Calculated properties

formula, space group, case, method, remark, result
Ca5P8, C2/m, (11-2) surface, DFT-r2SCAN, -, specific surface energy 0.81 J m-2
alpha-quartz SiO2, P3221, -, "MPB, on r²SCAN with the gap of HSE06", -, short-wavelength limit of anomalous group-velocity dispersion in a waveguide 714 nm
La4Bi3, "I-43d, No. 220", -, "PBEsol, quasi-harmonic to first order", -, "αL (directional mean, 300 K, PBEsol) 11.6 10⁻⁶/K; DFT-PBEsol average linear TEC in the range 300–1000 K 12.1 10⁻⁶/K; Grüneisen γ (PBEsol, 300 K) 1.49; thermal pressure coefficient αK_T at 300 K (PBEsol) 1.89 MPa/K"
SrPbGeO4, "P2_12_12_1, No. 19", wavelength: 589, DFT-HSE06, -, "589 nm refractive index calculated with the HSE06 hybrid functional 1.96; birefringence Δn (λ = 589 nm, HSE06 bands) 0.010"
NaNbN2, R-3m, -, TASK, -, theoretical Eg^dir − Eg (TASK) 0.22 eV
Mg2TeSe, R3m, temperature: 500, Boltzmann equation in r²SCAN+rVV10, -, "Tr(κL)/3 at 500 K from DFT (r2SCAN) and the Boltzmann transport equation 6.54 W/m·K; lowest principal lattice thermal conductivity at 500 K from the phonon Boltzmann equation with r2SCAN force constants 5.58 W/m·K; r2SCAN Boltzmann-transport lattice thermal conductivity anisotropy (highest/lowest direction) at 500 K 1.26; r2SCAN BTE mode-averaged phonon linewidth normalized by frequency at 500 K 1.85 %; off-diagonal fraction κOD/κL at 500 K (BTE, r2SCAN) 1.17 %"
ZrTiN2, "R-3m, No. 166", gap: HSE06, an index that was given by hand, with an index that was given by hand, mask's best-focus shift between two pitches 9.3 nm; thickness for OD 3 at 193 nm 59 nm; dense L/S contrast of the mask 99.5 %; 193 nm refractive index (RI) of the film 5.25; extinction coefficient k of the film at 193 nm 1.56
MoAlGe, "P3_212, No. 153", -, DFT-r2SCAN, -, "phonon-limited resistivity at 300 K along the most conductive direction (r2SCAN, with any spin-orbit correction) 41.60 uOhm cm"
Lu2GeI2, "R-3m, No. 166", -, G0W0 from r²SCAN (with r²SCAN's spin-orbit coupling added), -, "theoretical min. direct gap (G0W0, incl. SOC) 1.32 eV; theoretical G₀W₀+SOC gap difference Eg(direct) − Eg(fundamental) 0.55 eV"
Sc4BS3 (01-18) surface, "R-3m, No. 166", -, DFT (LDA), -, workfunction 3.60 eV
UHfNb2C4, "R3m, No. 160", -, DFT-r2SCAN, -, modulus of rigidity (G) 157 GPa; elastic modulus (E) 384 GPa
NiGeTeO6, "P312, No. 149", -, r²SCAN+U, -, magnetic moment per atom 0.00 μ_B/atom
Na2ReBr6, R-3, -, r²SCAN+rVV10, -, atomic volume 28.4 Å³ per atom
HgBeTe2, "I-42d, No. 122", temperature: 300, Boltzmann equation in PBEsol, -, "directionally averaged lattice thermal conductivity κl at 300 K from the phonon BTE with PBEsol force constants 2.22 W/m·K; lattice thermal conductivity along the least conductive direction at 300 K (BTE, PBEsol) 2.02 W/m·K; ratio of highest to lowest directional lattice thermal conductivity at 300 K from the Boltzmann transport equation with PBEsol 1.15; PBEsol-BTE average phonon linewidth normalized by frequency at 300 K 1.82 %; κC/(κP + κC) at T = 300 K (PBEsol phonon BTE) 3.55 %"
Al2S3, R-3c, -, strained cells' stresses (r²SCAN), -, longitudinal (P-wave) modulus fed into AMSET 186 GPa
ZrWMo (110) surface, "Imma, No. 74", -, DFT-r2SCAN, -, workfunction 3.83 eV